Calculated properties

formula; case; method; remark; smallest principal component of the static permittivity tensor; intermediate principal value of the static permittivity tensor; lower bound on the highest principal static permittivity
rutile-structured TiO2 with Ti-site co-substitution of 3 Sb and 1 Li per 16-f.u. supercell; lowest-energy ordering found, stress-free lattice, symmetry C2, ideal rutile axes chosen so that a ≤ b, single domain, mechanically clamped response at 0 K; PBEsol; "the same calculation in r2SCAN+rVV10 missed its lab check; the rutile cell can't hold a distortion that may lower it; a very soft mode makes the permittivity uncertain along one axis; functionals disagree over twofold along one direction; its symmetry isn't settled; undoped rutile TiO2 comes out much too soft"; 70.6; 114; 1400